Calculated properties

Within SevenNet-l3i5+D3(BJ) (machine-learned potential), triclinic C16H10ZnN4O2 (P-1, #2) (ε = +2.4% along [100], all other strain components zero) is found to have an energy relative to the unstrained cell of 0.185 meV/atom and a uniaxial stress, positive in tension of 0.242 GPa.
Within GFN1-xTB (tight binding), monoclinic NiCu6 (C2/m, #12) (uniaxially strained by -1.5% along [010]) is found to have an energy relative to the unstrained cell of 0.470 meV/atom and a uniaxial stress, positive in tension of -0.922 GPa.
Within N12, Cd3ZnS3Te (P3m1) (+2% uniaxial strain along [11-20]) is found to have an energy relative to the unstrained cell of 1.122 meV/atom and a uniaxial stress, positive in tension of 0.895 GPa.
trigonal Sn6GeSi5 (P3m1, #156) ((11-20) biaxial strain, ε = -0.75%) was studied in GFN1-xTB (tight binding), where its energy relative to the unstrained cell equals 0.964 meV/atom and its mean in-plane stress, positive in tension equals -0.765 GPa.
Within r2SCAN, defect chalcopyrite CdAl2Se4 ((001) biaxial strain, ε = +0.8%) is found to have an energy relative to the unstrained cell of 0.376 meV/atom and a mean in-plane stress, positive in tension of 0.333 GPa.
tetragonal WPd2Pt (I4/mmm, #139) (biaxially strained by +4.5% in the (001) plane, cell otherwise fixed) was studied in EAM (force field), where its energy relative to the unstrained cell equals 74.77 meV/atom and its mean in-plane stress, positive in tension equals 14.63 GPa.
Within r2SCAN, tetragonal CsNaOsO4 (I-4, #82) (uniaxially strained by +2% along [001]) is found to have an energy relative to the unstrained cell of 0.377 meV/atom and a uniaxial stress, positive in tension of 0.301 GPa.
Within r2SCAN, tetragonal K3SeO4F (I4/mcm, #140) (shear strain of +2.25% between the [100] and [001] directions) is found to have an energy relative to the unstrained cell of 0.684 meV/atom and a shear stress of 0.579 GPa.
Within PET-OMAD-S (machine-learned potential), K4TlInCl6 (C2/m) (+0.5% biaxial strain in the (010) plane) is found to have an energy relative to the unstrained cell of 0.157 meV/atom and a mean in-plane stress, positive in tension of 0.160 GPa.
SnS (P21/m) (-1.5% biaxial strain in the (010) plane) was studied in PBEsol, where its energy relative to the unstrained cell equals 2.835 meV/atom and its mean in-plane stress, positive in tension equals -1.183 GPa.
Within PET-OMat-S (machine-learned potential), hexagonal TiPdGe (P-62m, #189) (uniaxially strained by +2% along [1-100]) is found to have an energy relative to the unstrained cell of 2.404 meV/atom and a uniaxial stress, positive in tension of 2.393 GPa.
rhombohedral MgPd4O8 (R-3m, #166) (shear strain of +2.4% between the [11-20] and [1-100] directions) was studied in HSE06, where its energy relative to the unstrained cell equals -80.89 meV/atom and its shear stress equals -3.801 GPa.
Within PBEsol, tetragonal CdPb4S5 (I4/mmm, #139) (uniaxially strained by -2% along [100]) is found to have an energy relative to the unstrained cell of 2.035 meV/atom and a uniaxial stress, positive in tension of -1.270 GPa.
Within PET-MAD-S 1.6+D3(BJ) (machine-learned potential), monoclinic Sb2STe2 (P2/m, #10) (uniaxially strained by -2% along [010]) is found to have an energy relative to the unstrained cell of 2.064 meV/atom and a uniaxial stress, positive in tension of -1.120 GPa.
orthorhombic Co4Ni (Immm, #71) ((100) biaxial strain, ε = +0.8%) was studied in EAM (force field), where its energy relative to the unstrained cell equals 1.695 meV/atom and its mean in-plane stress, positive in tension equals 2.951 GPa.
Within r2SCAN, Au (uniaxially strained by +2.4% along [110]) (remark: doubtful: the k-mesh, or the interpolation on it, may be too coarse) is found to have an energy relative to the unstrained cell of -1.708 meV/atom and a uniaxial stress, positive in tension of -0.380 GPa.